According to r²SCAN, PtBe5 in F-43m has an averaged Pt self-IFC of 225 N/m and an averaged Be self-IFC of 158 N/m.